harmonic transition-state theory on optB88-vdW//rev-vdW-DF2 predicts that the reaction Ti(CH3NCH2)(N(CH3)2)3* → Ti(N(CH3)2)3* + CH3NCH2* on Si-terminated C54-TiSi2(111) (remark: the same calculation in rev-vdW-DF2 missed its lab check on barriers; the surface itself rearranges) has a log10 of the forward rate constant in s⁻¹ (200 °C) of 2.2, a log10 of the forward rate constant in s⁻¹ (300 °C) of 4.1, a log10 of the forward rate constant in s⁻¹ (400 °C) of 5.4 and a log10 of the backward rate constant in s⁻¹ (300 °C, per site at unit coverages) of 0.4. rev-vdW-DF2 on r²SCAN+rVV10 geometries predicts that one Ga atom on substrate-free graphene with a hexagonal six-atom vacancy whose 6 undercoordinated edge atoms are exchanged for O (remark: the same calculation in r2SCAN+rVV10 missed its lab check) has a binding energy (at its deepest site, against the free atom, positive if bound) of 1.18 eV and an energy relative to an adatom on the pristine sheet (at its deepest site) of -0.16 eV. LAK + Landauer transport predicts that the Σ33 (441)[1-10] symmetric tilt grain boundary in fcc Au (remark: the same calculation in r2SCAN missed its lab check) has a specific resistance of 0.179 fΩ m², a mean electron reflection probability of 13.8 % and a Landauer conductance per area of 0.7729 ×10¹⁵ S/m². HSE06 predicts that B2 OsSi (r2SCAN structure) has a product ρλ of resistivity and mean free path (constant mean free path) of 15.5 ×10⁻¹⁶ Ω m². PBEsol on r²SCAN+rVV10 geometries gives a free-standing (010) film of 6 cation layers cut from polar orthorhombic (Pca21) ZrO2 (polar axis c, with 2 NH3 taken up on each face per 27 Å² cell) (remark: not checked against measurements; sensitive to the arrangement of H) a magnitude of the difference between its faces' vacuum levels of 0.00 eV. rev-vdW-DF2//r²SCAN+rVV10 gives the reaction Sn (second layer) + Si (top layer) → Sn (top layer) + Si (second layer) (direct exchange between the top two layers; the two bonded atoms swap places directly, with no adatom or vacancy to help) on adsorbate-free Si(001)-(2×1) strained biaxially by −1.5% in the surface plane (2.29 nm² cell) (remark: not checked against measurements; a bare dimer is flat rather than buckled in some state; a spin crossing wasn't calculated; a structure isn't fully relaxed; its electronic state is in doubt) an activation barrier of 0.67 eV, a reverse barrier (from an intermediate) of 1.21 eV and an overall barrier (largest rise from any state to a later one) of 0.88 eV. ωB97X-D3(BJ) predicts that gaseous ReOF⁺ (quartet, cation of: fluorooxorhenium) has a zero-point energy of 0.131 eV. r2SCAN predicts that 4H-SiC (P63mc) with Bi on 2.78% of the C sites (1.3×10²¹ cm⁻³) (periodic array of neutral dopants, site beside 4 Si (hexagonal), at the undoped r2SCAN lattice, site symmetry 3m, no spin-orbit coupling) (remark: not checked against measurements; another form is close in energy, and other methods may prefer it) has a shift of the conduction band edge on doping (aligned at the host's cores) of -0.194 eV, a spectral weight kept by the conduction band edge of 87 %, a share of the conduction band edge on Bi of 4.8 % and a spin splitting of the conduction band edge (minority minus majority) of 0.081 eV. r²SCAN ΔSCF on r²SCAN+rVV10 geometries predicts that an Al atom (bonded to 3 Cl, and to O of the surface) of intact adsorbed AlCl3 on (OH + H)/Si(100)-(2×1) (one pair per dimer, all OH on one side of the row) (coverage 0.85 per nm²) (remark: its lab check passed, but had no case like this; its calibration, in a metal, may not carry over) has a core-level Al 2p3/2 binding energy (from the vacuum level of the adsorbate-free surface, calibrated to one measured line) of 79.68 eV. r²SCAN+rVV10 gives the reaction RuO4 → RuO4* (in which the surface's Si-N bond parts) at a full inhibitor layer of butylamine (bound by BuNH2 → C4H11N*; 1.7 per nm²), less one molecule per cell, on amorphous Si₃N₄ with surface densities of 4.3 NH₂ and 4.3 NH per nm² (1.16 nm² cell) (remark: not checked against measurements; its edge-sharing tetrahedra may be unusually reactive; one patch of a glass that a learned potential made; other bonds change too; the slab has a lower form) a reaction energy (from the separated reactants to the adsorbed products) of -0.38 eV. r2SCAN predicts that an O atom (bonded to 2 Ga and 1 Zn; 3.79 Å from the defect) at an O vacancy holding one H (charge -1; as H on metal; the missing O was bonded to 3 In; nearest metals In at 1.9 Å, In at 1.9 Å, In at 2.0 Å, Zn at 2.9 Å and Ga at 3.5 Å) in a-InGaZnO₄ model prepared by cooling at 3 K/ps (remark: such values missed their lab check; a learned potential made the glass; metals trap two of the electrons, and in HSE06 such forms are almost never as stable as charge +1; includes a lasting rearrangement of the glass) has a quadrupole coupling C_Q of ¹⁷O of 3.13 MHz and a field-gradient asymmetry η of 0.73. TASK gives Mg₂Ni₃Si Laves phase (remark: not checked against measurements) a product ρλ of resistivity and mean free path (constant mean free path, along a) of 27.8 ×10⁻¹⁶ Ω m², a product ρλ of resistivity and mean free path (constant mean free path, along c) of 9.23 ×10⁻¹⁶ Ω m² and a product ρλ of resistivity and mean free path (constant mean free path, averaged over directions) of 16.6 ×10⁻¹⁶ Ω m². HSE06 on r²SCAN+rVV10 geometries gives t-phase HfO₂ (P42/nmc) with 3.12% Ca (cation-site basis) and 1.56% compensating O vacancies (O-site basis) (clamped to the polar phase's (111) plane at -2% biaxial strain, in its own lowest orientation, one quasi-random Hf31CaO63 cell) (remark: not checked against measurements; the tetragonal cell is distorted, and is tetragonal only on average) a calculated band gap (counting any defect levels) of 5.8 eV. r²SCAN ΔSCF on r²SCAN+rVV10 geometries gives a C atom (in C3H8AlO2; bonded to 3 H and C; one of 2 alike) of the adsorbed product of the step O-AlMe(OiPr)* + H2O → O-Al(OH)(OiPr)* + CH4 (earlier: AlMe2(OiPr) monomer binds at O-H and loses Me as CH4) on hydroxyl-terminated α-Al₂O₃(0001) at a bridging OH coverage of 15.3 nm⁻² (coverage 0.73 per nm²) (remark: its lab check passed, but had no case like this; the product may have lower forms) a core-level C 1s binding energy (from the vacuum level of the adsorbate-free surface, calibrated to one measured line) of 289.03 eV. r²SCAN ΔSCF on r²SCAN+rVV10 geometries gives a C atom (in a molecule with no bond to the surface; bonded to H and 2 C; one of 2 alike) of intact adsorbed pyrrole on a-SiO₂ functionalized with OH at 4.1 groups/nm² (coverage 0.69 per nm²) (remark: not checked against measurements; one small patch, and a learned potential made the glass; the surface is metastable, as it has a lower form) a core-level C 1s binding-energy shift (relative to C bonded to H and 2 C in gaseous pyrrole) of 0.15 eV, an initial-state part of the C 1s shift (relative to C bonded to H and 2 C in gaseous pyrrole) of 0.92 eV and a final-state (screening) part of the C 1s shift (relative to C bonded to H and 2 C in gaseous pyrrole) of -0.77 eV. LAK on r²SCAN geometries predicts that an O atom (bonded to 2 In, 1 Ga and 1 Zn; to 2 In and 1 Ga without the defect; 3.89 Å from the defect) at interstitial H (charge +1; as a hydroxyl; nearest metals Zn at 2.4 Å, Zn at 2.4 Å, In at 2.7 Å, In at 3.4 Å and Ga at 3.5 Å) in amorphous In-Ga-Zn-O (In:Ga:Zn = 2:2:1) (remark: such values missed their lab check; a learned potential made the glass) has a quadrupole coupling C_Q of ¹⁷O of 3.57 MHz.